Simulation summary

Q: What does transition-state theory on optB88-vdW//r²SCAN+rVV10 give for bis(cyclopentadienyl)cobalt adsorbed on a full inhibitor layer of aniline (bound by aniline → C6H6N* + ½ H2; 1.9 per nm²), less one molecule per cell, on bare (0001) face of ruthenium (1.57 nm² periodic slab model) (remark: not checked against measurements; with estimated vibrations)?
A: The Arrhenius activation energy of molecular desorption (250 °C) is 1.29 eV, the log10 of the rate constant of molecular desorption in s⁻¹ (150 °C) is 2.5, the log10 of the rate constant of molecular desorption in s⁻¹ (250 °C) is 5.4 and the log10 of the rate constant of molecular desorption in s⁻¹ (350 °C) is 7.4.

Q: What does transition-state theory on ωB97M-V//r²SCAN+rVV10 give for GaCl3 adsorbed on a full inhibitor layer of (dimethylamino)trimethylsilane (bound by SiMe3(NMe2) + H* → SiC3H9* + C2H7N; 2.8 per nm²) on amorphous SiO2 with 4.1 OH per nm² (1.45 nm² cell) (remark: not checked against measurements; one patch of a glass that a learned potential made; the slab has a lower form; with estimated vibrations)?
A: The Arrhenius activation energy of molecular desorption (250 °C) is 0.70 eV, the log10 of the rate constant of molecular desorption in s⁻¹ (150 °C) is 9.7, the log10 of the rate constant of molecular desorption in s⁻¹ (250 °C) is 11.3 and the log10 of the rate constant of molecular desorption in s⁻¹ (350 °C) is 12.4.

Q: What does transition-state theory on rev-vdW-DF2//r²SCAN+rVV10 give for MoCl5 adsorbed on a full inhibitor layer of butanal (bound by butanal + H* → C4H9O*; 3.0 per nm²), less one molecule per cell, on hydroxylated (-111) surface of monoclinic ZrO2, with 4.5 bridging OH groups per nm² (1.33 nm² periodic slab model) (remark: not checked against measurements; with estimated vibrations)?
A: The Arrhenius activation energy of molecular desorption (400 °C) is 1.19 eV, the log10 of the rate constant of molecular desorption in s⁻¹ (250 °C) is 6.2, the log10 of the rate constant of molecular desorption in s⁻¹ (400 °C) is 8.8 and the log10 of the rate constant of molecular desorption in s⁻¹ (550 °C) is 10.4.

Task: estimate the transition-state theory on optB88-vdW//r²SCAN+rVV10 result for ZrCl4 adsorbed on a full inhibitor layer of butanethiol (bound by BuSH + OH* → C4H9S* + H2O; 3.3 per nm²) on amorphous HfO2 surface with an OH density of 6.7 nm⁻² (1.19 nm² periodic slab model) (remark: not checked against measurements; one patch of a glass that a learned potential made; with estimated vibrations).
Answer: Arrhenius activation energy of molecular desorption (250 °C) 1.56 eV, log10 of the rate constant of molecular desorption in s⁻¹ (150 °C) 0.5, log10 of the rate constant of molecular desorption in s⁻¹ (250 °C) 4.1 and log10 of the rate constant of molecular desorption in s⁻¹ (350 °C) 6.5

Task: estimate the transition-state theory on rev-vdW-DF2//r²SCAN+rVV10 result for MoCl5 adsorbed on a full inhibitor layer of (dimethylamino)dimethyl(octyl)silane (bound by SiMe2(nOct)(NMe2) → SiC12H28N* + ½ H2; 2.6 per nm²) on bare (110) face of molybdenum (1.54 nm² periodic slab model) (remark: not checked against measurements; each molecule is taken to wait as the bound ion; the adsorbed precursor is ionized, so this holds only at about one per cell; with estimated vibrations).
Answer: Arrhenius activation energy of molecular desorption (400 °C) 1.85 eV, log10 of the rate constant of molecular desorption in s⁻¹ (250 °C) -1.0, log10 of the rate constant of molecular desorption in s⁻¹ (400 °C) 3.0 and log10 of the rate constant of molecular desorption in s⁻¹ (550 °C) 5.5

Q: What does transition-state theory on rev-vdW-DF2//r²SCAN+rVV10 give for MoF6 adsorbed on a full inhibitor layer of butylphosphonic acid (bound by BuPO3H2 → PC4H10O3* + ½ H2; 5.4 per nm²), less one molecule per cell, on bare (110) face of tungsten (1.48 nm² periodic slab model) (remark: not checked against measurements; the reference layer relaxed to a lower form; with estimated vibrations)?
A: The Arrhenius activation energy of molecular desorption (400 °C) is 2.64 eV, the log10 of the rate constant of molecular desorption in s⁻¹ (250 °C) is -8.9, the log10 of the rate constant of molecular desorption in s⁻¹ (400 °C) is -3.2 and the log10 of the rate constant of molecular desorption in s⁻¹ (550 °C) is 0.4.

Task: estimate the transition-state theory on optB88-vdW//r²SCAN+rVV10 result for tricarbonyl(trimethylenemethane)ruthenium adsorbed on a full inhibitor layer of diethyl sulfide (bound by Et2S → C2H5S* + C2H5*; 2.2 per nm²) on bare TiN(100) slab (1.78 nm² periodic slab model) (remark: not checked against measurements; with estimated vibrations).
Answer: Arrhenius activation energy of molecular desorption (250 °C) 1.06 eV, log10 of the rate constant of molecular desorption in s⁻¹ (150 °C) 6.8, log10 of the rate constant of molecular desorption in s⁻¹ (250 °C) 9.2 and log10 of the rate constant of molecular desorption in s⁻¹ (350 °C) 10.8